DFT results

| Formula | System | Method | Remark | Quadrupole coupling C_Q of ¹¹⁵In [MHz] |
|---|---|---|---|---|
| InGaZnO₄ (amorphous, low density, 5.24 g/cm³) | In atom (bonded to 5 O; 3.07 Å from the defect) at interstitial H (charge -1; as a hydroxyl; nearest metals Ga at 2.4 Å, Zn at 2.5 Å, Ga at 2.6 Å, Zn at 2.6 Å and Zn at 3.0 Å) | HSE06 on r²SCAN geometries | such values missed their lab check, which had only other elements; a learned potential made the glass; metals trap two of the electrons, and in HSE06 such forms are almost never as stable as charge +1; includes a lasting rearrangement of the glass | -231 |